DFT results

- 4H-SiC (space group P6_3mc, No. 186), Mg at the C position (MgC), 4H polytype, quasi-cubic (k) C site, neutral, Mg relaxed off the site, like an interstitial beside a vacancy, 1e20 defects/cm³, averaged over directions: PBEsol (partly with r2SCAN force constants) + T-matrix and Boltzmann transport (remark: the same calculation in r2SCAN missed its lab check; from a small supercell, whose images affect the defect strongly) κL (300 K, boundary MFP 20 nm) 19.7 W/m-K, κL (300 K, boundary MFP 100 nm) 36.0 W/m-K, κL (300 K, boundary MFP 1000 nm) 62.7 W/m-K